First-principles data

ReYbN3 in C2/c | r2SCAN meta-GGA | field gradient Vzz (Re): 11.9 ×10²¹ V/m² | field gradient's asymmetry (Re): 0.52 | quadrupole coupling size (Re): 558 MHz | highest NQR line (Re): 160 MHz
TcTlLiBr6 in P-31c | r²SCAN+rVV10 | field gradient Vzz (Tc): 0.149 ×10²¹ V/m² | field gradient's asymmetry (Tc): 0.85 | quadrupole coupling size (Tc): 0.466 MHz | highest NQR line (Tc): 0.073 MHz | field gradient Vzz (Br): 32.6 ×10²¹ V/m² | field gradient's asymmetry (Br): 0.23
Ga2Ru2Y2C in C2/m | r2SCAN meta-GGA | field gradient Vzz (Y): -2.06 ×10²¹ V/m² | field gradient's asymmetry (Y): 0.17 | field gradient Vzz (Ru): -0.65 ×10²¹ V/m² | field gradient's asymmetry (Ru): 0.53 | quadrupole coupling size (Ru): 7.28 MHz | highest NQR line (Ru): 2.08 MHz
PtSrN in P4/mmm | r2SCAN meta-GGA | field gradient Vzz (Sr): 8.52 ×10²¹ V/m² | field gradient's asymmetry (Sr): 0.00 | quadrupole coupling size (Sr): 62.9 MHz | highest NQR line (Sr): 10.5 MHz | field gradient Vzz (N): -0.79 ×10²¹ V/m² | field gradient's asymmetry (N): 0.00